Simulation summary

(100) LaVNiP2 surface (I-4m2), 3.8 Å thin film by r2SCAN meta-GGA => net magnetization 0.40 μB/atom
(10-11) uranium sesquinitride surface (P-3m1), 8.3 Å thin film by DFT (PBEsol) => net magnetization 0.58 μB/atom
Ni2In-type FeNiGe by r2SCAN meta-GGA (remark: not the ground state) => net magnetization 0.94 μB/atom
(010) MnP-type vanadium monosulfide surface, 4.7 Å thin film by DFT (PBEsol) => net magnetization 0.18 μB/atom
(100) Na2Fe2OSe2 surface (I4/mmm), 6.0 Å thin film by DFT (PBEsol) => net magnetization 1.03 μB/atom
Y3MnAl3Ge2 (P-62m) by DFT-LDA => net magnetization 0.16 μB/atom
KRuTeO6 (P312), (11-20) surface, 5.2 Å film by r2SCAN meta-GGA (remark: not the ground state) => net magnetization 0.11 μB/atom
(10-10) Sn2NiF6 surface (P-3), 15.2 Å thin film by r²SCAN+rVV10 => net magnetization 0.22 μB/atom
(001) lambda-manganese dioxide surface, 6.0 Å thin film by r²SCAN+rVV10 (remark: not the ground state) => net magnetization 1.00 μB/atom
ErAgTe2 (P-421m), (100) surface, 3.5 Å film by HSE06 hybrid DFT => net magnetization 0.75 μB/atom
Cs2MoOBr5 (I4mm) by r²SCAN+D3(BJ) => net magnetization 0.11 μB/atom
Mn5Fe7Co2Ge2 (Pm) by DFT (PBEsol) => net magnetization 1.86 μB/atom
Rb2AgVSe4 (Fddd), (100) surface, 4.4 Å film by DFT (PBEsol) => net magnetization 0.25 μB/atom
Sr3Fe2SnO9 (P-3m1) by PBEsol+SOC => net magnetization 0.51 μB/atom
(100) orthorhombic CaVO3 surface (Pnma), 8.0 Å thin film by DFT (PBEsol) => net magnetization 0.15 μB/atom
(010) double perovskite MgLa2IrO6 surface, 5.6 Å thin film by r2SCAN meta-GGA => net magnetization 0.10 μB/atom
(11-20) Mn4NiAuN2 surface (P-6m2), 5.6 Å thin film by r2SCAN meta-GGA => net magnetization 1.99 μB/atom
MnPd3Al4 (P4/mmm) by HSE06 hybrid DFT => net magnetization 0.42 μB/atom
TaNb3Co8Al4 (Pm-3m) by DFT (PBEsol) => net magnetization 0.50 μB/atom
(100) YCo2Ga2 surface (I4/mmm), 4.0 Å thin film by DFT (PBEsol) (remark: doubtful) => net magnetization 0.25 μB/atom
(001) VSiO3 surface (C2/c), 9.9 Å thin film by HSE03 (remark: not the ground state) => net magnetization 0.50 μB/atom
monoclinic TbHO2 by PBEsol+SOC => net magnetization 1.48 μB/atom
Ni3Pt4In (Pmmm) by HSE06 hybrid DFT => net magnetization 0.53 μB/atom
(010) MnFe4PtNi2 surface (Cm), 5.4 Å thin film by HSE06 hybrid DFT => net magnetization 2.37 μB/atom
SrEuAg2Cu2Ge4 (C222) by PBEsol+U+SOC => net magnetization 0.69 μB/atom
Ti2ZrMoTe8 (P2/m), two-dimensional structure, 2-layer by DFT-LDA (remark: not the ground state) => net magnetization 0.00 μB/atom
(001) ε-iron monosilicide surface (P213), 4.4 Å thin film by r2SCAN meta-GGA => net magnetization 1.08 μB/atom
Cs4CrTe4 (I-42m) by GAM => net magnetization 0.22 μB/atom
(311) L12 MnNi3 surface, 4.2 Å thin film by HISS => net magnetization 1.64 μB/atom
(010) Nb2Co3Ag surface (Ama2), 4.1 Å thin film by r2SCAN meta-GGA => net magnetization 0.76 μB/atom
CoSb2O6 (P-31m), (10-10) surface, 9.0 Å film by HSE06 hybrid DFT (remark: not the ground state) => net magnetization 0.33 μB/atom
Mn9SiGe2 (P-3m1) by PBEsol+SOC => net magnetization 1.75 μB/atom